Simulation summary

| Crystal | System | Functional | Result |
|---|---|---|---|
| transition state in the aqueous oxidation of the Si-Si bond of SiH2(SiH3)-SiH3 (a cluster model of silicon) by H2SO5 | 3 further explicit waters, etchant at 1 mol/L, its parts already together, one-step oxidation; at this point: 2 Si-O bonds form, Si-Si breaks, O-O breaks and 2 H transfers | ωB97M-V/SMD//B3LYP-D4 | intrinsic atomic orbital charge on the central Si 0.18 e; intrinsic atomic orbital charge on the leaving Si 0.60 e |
| the third transition state in the aqueous cleavage of the Si-H bond of Si(OH)3-H by NH2O⁻ | 3 further explicit waters, etchant at 1 mol/L, associative path; at this point: H transfer | ωB97M-V/SMD//B3LYP-D4 | intrinsic atomic orbital charge on the central Si 1.91 e; intrinsic atomic orbital charge on the leaving H -0.46 e |
| intermediate in the aqueous cleavage of the Si-C bond of Si(CH3)(OH)2-CH3 (a cluster model of a low-k organosilicate) by acid hydrolysis with H3O⁺ | 3 further explicit waters, etchant at 1 mol/L, dissociative path; at this point: with the bond broken and nothing in its place | ωB97M-V/SMD//B3LYP-D4 | intrinsic atomic orbital charge on the central Si 1.84 e; intrinsic atomic orbital charge on the leaving C -0.69 e |
| intermediate of Si-Ge bond cleavage by water with NH3 as assisting agent in the SiGe cluster model SiH(GeH3)2-GeH3, aqueous phase | 3 further explicit waters, etchant at 1 mol/L, direct path with no adduct; at this point: with the bond broken and a new group on the center | ωB97M-V/SMD//B3LYP-D4 | intrinsic atomic orbital charge on the central Si 0.74 e; intrinsic atomic orbital charge on the leaving Ge -0.37 e; Si-O Wiberg bond order (new bond) 0.75 |
| third transition state (TS3) in the aqueous cleavage of the Si-Ge bond of Si(OH)2F-GeH3, a cluster model of SiGe, by F⁻ | 3 further explicit waters, etchant at 1 mol/L, associative path; at this point: H transfer | ωB97M-V/SMD//B3LYP-D4 | intrinsic atomic orbital charge on the central Si 2.02 e; intrinsic atomic orbital charge on the leaving Ge -0.14 e |